Computed values

transition-state theory on ωB97M-V//r2SCAN+rVV10 run on amorphous HfO2 with 6.7 OH per 100 Å² of surface, trimethylindium adsorbed on a full inhibitor layer of butanethiol (bound by BuSH + OH* → C4H9S* + H2O; 3.3 per nm²), less one molecule per cell,, lateral cell area: 1.19 nm² (remark: not checked against measurements; one patch of a glass that a learned potential made; with estimated vibrations) finished: Arrhenius E_des for intact molecular desorption at 250 °C = 1.11 eV, decadic logarithm of the molecular desorption rate constant in s⁻¹ at 150 °C = 5.7, decadic logarithm of the molecular desorption rate constant in s⁻¹ at 250 °C = 8.2, decadic logarithm of the molecular desorption rate constant in s⁻¹ at 350 °C = 9.9
transition-state theory on rev-vdW-DF2//r2SCAN+rVV10 run on TiN(111), with a full layer of O in the places of the next N, and H on one O in three, carrying the product of O-H* + Ru(EtCp)2 → O-Ru(EtCp)* + EtCpH, H2 adsorbed, lateral cell area: 0.93 nm² (remark: not checked against measurements; the precursor's own reaction is doubtful; the reference surface relaxed to a lower form) finished: Arrhenius E_des for intact molecular desorption at 250 °C = 0.02 eV, decadic logarithm of the molecular desorption rate constant in s⁻¹ at 150 °C = 12.4, decadic logarithm of the molecular desorption rate constant in s⁻¹ at 250 °C = 12.4, decadic logarithm of the molecular desorption rate constant in s⁻¹ at 350 °C = 12.4, decadic logarithm of the molecular desorption rate constant in s⁻¹ at 450 °C = 12.4
transition-state theory on ωB97M-V//r2SCAN+rVV10 run on (101)-oriented α-cristobalite SiO2 capped with 4.9 Cl atoms per nm² of surface, RuO4 adsorbed, lateral cell area: 1.63 nm² (remark: not checked against measurements) finished: Arrhenius E_des for intact molecular desorption at 250 °C = 0.28 eV, decadic logarithm of the molecular desorption rate constant in s⁻¹ at 150 °C = 11.7, decadic logarithm of the molecular desorption rate constant in s⁻¹ at 250 °C = 12.4, decadic logarithm of the molecular desorption rate constant in s⁻¹ at 350 °C = 12.8, decadic logarithm of the molecular desorption rate constant in s⁻¹ at 450 °C = 13.1
transition-state theory on rev-vdW-DF2//r2SCAN+rVV10 run on bare ruthenium(0001), bis(cyclopentadienyl)dimethylhafnium adsorbed on a full inhibitor layer of trimethoxy(propyl)silane (bound by Si(nPr)(OMe)3 → SiC6H15O3* + ½ H2; 1.9 per nm²), less one molecule per cell,, lateral cell area: 1.57 nm² (remark: not checked against measurements; with estimated vibrations) finished: Arrhenius E_des for intact molecular desorption at 250 °C = 1.53 eV, decadic logarithm of the molecular desorption rate constant in s⁻¹ at 150 °C = 2.1, decadic logarithm of the molecular desorption rate constant in s⁻¹ at 250 °C = 5.6, decadic logarithm of the molecular desorption rate constant in s⁻¹ at 350 °C = 7.9
transition-state theory on optB88-vdW//r2SCAN+rVV10 run on bare C54-TiSi2(001) slab, tricarbonyl(trimethylenemethane)ruthenium adsorbed on a full inhibitor layer of bis(dimethylamino)dimethylsilane (bound by SiMe2(NMe2)2 → SiC4H12N* + C2H6N*; 1.3 per nm²), lateral cell area: 1.57 nm² (remark: not checked against measurements; the adsorbed molecule has taken so much charge that it has all but reacted; the slab has a lower form; with estimated vibrations) finished: Arrhenius E_des for intact molecular desorption at 250 °C = 1.39 eV, decadic logarithm of the molecular desorption rate constant in s⁻¹ at 150 °C = 2.7, decadic logarithm of the molecular desorption rate constant in s⁻¹ at 250 °C = 5.9, decadic logarithm of the molecular desorption rate constant in s⁻¹ at 350 °C = 8.0
transition-state theory on optB88-vdW//r2SCAN+rVV10 run on bare tungsten(110), tris(tert-butoxy)(hydroxy)silane adsorbed on a full inhibitor layer of (dimethylamino)trimethylsilane (bound by SiMe3(NMe2) → SiC5H14N* + ½ H2; 2.0 per nm²), less one molecule per cell,, lateral cell area: 1.48 nm² (remark: not checked against measurements; with estimated vibrations) finished: Arrhenius E_des for intact molecular desorption at 250 °C = 1.56 eV, decadic logarithm of the molecular desorption rate constant in s⁻¹ at 150 °C = 1.1, decadic logarithm of the molecular desorption rate constant in s⁻¹ at 250 °C = 4.7, decadic logarithm of the molecular desorption rate constant in s⁻¹ at 350 °C = 7.0
transition-state theory on r2SCAN+rVV10 run on amorphous WO3 with 4.1 OH per nm² (a model of tungsten's native oxide), tetrakis(dimethylamido)hafnium adsorbed on a full inhibitor layer of butylphosphonic acid (bound by BuPO3H2 + OH* → PC4H10O3* + H2O; 1.4 per nm²), 1.46 nm² cell (remark: not checked against measurements; one patch of a glass that a learned potential made; with estimated vibrations) finished: Arrhenius E_des for intact molecular desorption at 250 °C = 1.19 eV, lg(A/s⁻¹) for desorption of the undissociated molecule, T = 250 °C = 22.6, decadic logarithm of the molecular desorption rate constant in s⁻¹ at 150 °C = 8.4, decadic logarithm of the molecular desorption rate constant in s⁻¹ at 250 °C = 11.1, decadic logarithm of the molecular desorption rate constant in s⁻¹ at 350 °C = 13.0
transition-state theory on HSE06-D3(BJ)//r2SCAN+rVV10 run on amorphous MoO3 with 4.1 OH per nm² (a model of molybdenum's native oxide), carrying the product of O-H* + Ru(EtCp)(NC4H4) → O-Ru(EtCp)* + pyrrole, H2 adsorbed, 1.46 nm² cell (remark: not checked against measurements; one patch of a glass that a learned potential made; the precursor's own reaction is doubtful) finished: Arrhenius E_des for intact molecular desorption at 250 °C = 0.04 eV, decadic logarithm of the molecular desorption rate constant in s⁻¹ at 150 °C = 12.1, decadic logarithm of the molecular desorption rate constant in s⁻¹ at 250 °C = 12.2, decadic logarithm of the molecular desorption rate constant in s⁻¹ at 350 °C = 12.2, decadic logarithm of the molecular desorption rate constant in s⁻¹ at 450 °C = 12.3
transition-state theory on optB88-vdW//r2SCAN+rVV10 run on bare copper(100), bis(ethylcyclopentadienyl)ruthenium adsorbed on a full inhibitor layer of aniline (bound by aniline → C6H6N* + ½ H2; 3.9 per nm²), lateral cell area: 1.01 nm² (remark: not checked against measurements; crowded by its periodic images; with estimated vibrations) finished: Arrhenius E_des for intact molecular desorption at 250 °C = 0.97 eV, decadic logarithm of the molecular desorption rate constant in s⁻¹ at 150 °C = 6.6, decadic logarithm of the molecular desorption rate constant in s⁻¹ at 250 °C = 8.9, decadic logarithm of the molecular desorption rate constant in s⁻¹ at 350 °C = 10.4
transition-state theory on optB88-vdW//r2SCAN+rVV10 run on Si0.5Ge0.5(100) whose mixed Si-Ge dimers bear OH on Si and H on Ge, on alternating sides of the row, MoOCl4 adsorbed, lateral cell area: 1.22 nm² (remark: not checked against measurements; an electron probably moves on adsorption; one random arrangement of the alloy) finished: Arrhenius E_des for intact molecular desorption at 250 °C = 1.70 eV, decadic logarithm of the molecular desorption rate constant in s⁻¹ at 150 °C = -3.7, decadic logarithm of the molecular desorption rate constant in s⁻¹ at 250 °C = 0.2, decadic logarithm of the molecular desorption rate constant in s⁻¹ at 350 °C = 2.8, decadic logarithm of the molecular desorption rate constant in s⁻¹ at 450 °C = 4.7
transition-state theory on rev-vdW-DF2//r2SCAN+rVV10 run on bare TiC(100) surface, bis(ethylcyclopentadienyl)ruthenium adsorbed on a full inhibitor layer of butanethiol (bound by BuSH → C4H9S* + H*; 2.5 per nm²), less one molecule per cell,, lateral cell area: 1.21 nm² (remark: not checked against measurements; with estimated vibrations) finished: Arrhenius E_des for intact molecular desorption at 250 °C = 0.97 eV, decadic logarithm of the molecular desorption rate constant in s⁻¹ at 150 °C = 6.7, decadic logarithm of the molecular desorption rate constant in s⁻¹ at 250 °C = 8.9, decadic logarithm of the molecular desorption rate constant in s⁻¹ at 350 °C = 10.4
transition-state theory on ωB97M-V//r2SCAN+rVV10 run on Si(110) slab with one H adsorbed on each Si atom of the top layer, tetrakis(ethylmethylamido)hafnium adsorbed, lateral cell area: 1.25 nm² (remark: not checked against measurements; crowded by its periodic images) finished: Arrhenius E_des for intact molecular desorption at 250 °C = 0.76 eV, decadic logarithm of the molecular desorption rate constant in s⁻¹ at 150 °C = 9.8, decadic logarithm of the molecular desorption rate constant in s⁻¹ at 250 °C = 11.6, decadic logarithm of the molecular desorption rate constant in s⁻¹ at 350 °C = 12.7
transition-state theory on optB88-vdW//r2SCAN+rVV10 run on 4H-SiC(0001) with 1 ML of OH (one atop each surface Si), tetrakis(tert-butoxo)hafnium adsorbed, lateral cell area: 1.80 nm² (remark: not checked against measurements; on the hexagonally stacked one of this polytype's two terraces) finished: Arrhenius E_des for intact molecular desorption at 250 °C = 1.00 eV, decadic logarithm of the molecular desorption rate constant in s⁻¹ at 150 °C = 7.4, decadic logarithm of the molecular desorption rate constant in s⁻¹ at 250 °C = 9.7, decadic logarithm of the molecular desorption rate constant in s⁻¹ at 350 °C = 11.3, decadic logarithm of the molecular desorption rate constant in s⁻¹ at 450 °C = 12.3
transition-state theory on rev-vdW-DF2//r2SCAN+rVV10 run on amorphous InGaZnO4 with 6.9 OH per nm², (cyclopentadienyl)tris(dimethylamido)hafnium adsorbed, 1.16 nm² cell (remark: not checked against measurements; one patch of a glass that a learned potential made; the slab has a lower form) finished: Arrhenius E_des for intact molecular desorption at 250 °C = 2.02 eV, decadic logarithm of the molecular desorption rate constant in s⁻¹ at 150 °C = -1.2, decadic logarithm of the molecular desorption rate constant in s⁻¹ at 250 °C = 3.4, decadic logarithm of the molecular desorption rate constant in s⁻¹ at 350 °C = 6.5, decadic logarithm of the molecular desorption rate constant in s⁻¹ at 450 °C = 8.7
transition-state theory on optB88-vdW//r2SCAN+rVV10 run on disordered RuO2 layer on Ru(0001), with 3.8 OH per nm² (a model of ruthenium's native oxide), H2O adsorbed on a full inhibitor layer of acetylacetone (enol) (bound by Hacac + OH* → C5H7O2* + H2O; 2.5 per nm²), 1.57 nm² cell (remark: r2SCAN+rVV10 missed its lab check on layers' densities and losses; its electronic state is in doubt; one patch of a glass that a learned potential made) finished: Arrhenius E_des for intact molecular desorption at 250 °C = 0.96 eV, decadic logarithm of the molecular desorption rate constant in s⁻¹ at 150 °C = 5.6, decadic logarithm of the molecular desorption rate constant in s⁻¹ at 250 °C = 7.8, decadic logarithm of the molecular desorption rate constant in s⁻¹ at 350 °C = 9.3, decadic logarithm of the molecular desorption rate constant in s⁻¹ at 450 °C = 10.3
transition-state theory on HSE06-D3(BJ)//r2SCAN+rVV10 run on a-Al2O3 with 7.2 F/nm², (1-ethyl-1,4-cyclohexadiene)(ethylbenzene)ruthenium adsorbed, lateral cell area: 1.11 nm² (remark: not checked against measurements; one patch of a glass that a learned potential made; the slab has a lower form) finished: Arrhenius E_des for intact molecular desorption at 250 °C = 1.45 eV, decadic logarithm of the molecular desorption rate constant in s⁻¹ at 150 °C = 1.7, decadic logarithm of the molecular desorption rate constant in s⁻¹ at 250 °C = 5.0, decadic logarithm of the molecular desorption rate constant in s⁻¹ at 350 °C = 7.2, decadic logarithm of the molecular desorption rate constant in s⁻¹ at 450 °C = 8.8